formula & case & functional & remark & result \\
\hline
H-terminated Si0.5Ge0.5(100)-(2×1) (one H per dimer atom) & recoil ejection of H from the surface, kick along the outward normal to the H atom, which has 1 H-Si bond to the surface and lies 0.08 Å below the highest atom, 1.22 nm² cell at 0 K & RPBE on r2SCAN geometries & not checked against measurements & frozen-atom removal energy (to take neutral H far away with every atom frozen) 3.34 eV \\
hydroxylated monoclinic HfO2(-111), with 2.3 terminal OH and 2.3 bridging OH per nm², then modified (OH replaced by Cl: 3.1 per nm²) & recoil ejection of Hf from the surface, kick along the outward normal to the Hf atom, which has 5 Hf-O and 2 Hf-Cl bonds to the surface and lies 1.83 Å below the highest atom, 1.31 nm² cell at 0 K & HSE06 on r2SCAN geometries & not checked against measurements & frozen-atom removal energy (to take neutral Hf far away with every atom frozen) 24.66 eV \\
GaN(0001), with three Cl for every four top Ga atoms & recoil ejection of Cl from the surface, kick along the outward normal to the Cl atom, which has 2 Cl-Ga bonds to the surface and lies 0.24 Å below the highest atom, 1.05 nm² cell at 0 K & RPBE on r2SCAN geometries & not checked against measurements & frozen-atom removal energy (to take neutral Cl far away with every atom frozen) 3.70 eV \\
reconstructed OH-terminated amorphous SiO2 after addition of HF at 0.7 per nm² & recoil ejection of Si(OH)2 from the surface, kick along the outward normal to the group Si(OH)2 as a whole, which has 2 Si-O bonds to the surface and whose Si lies 2.52 Å below the highest atom, 1.45 nm² cell at 0 K & PBEsol on r2SCAN geometries & not checked against measurements; a learned potential made the glass & frozen-atom removal energy (to take neutral Si(OH)2 far away with every atom frozen) 11.00 eV \\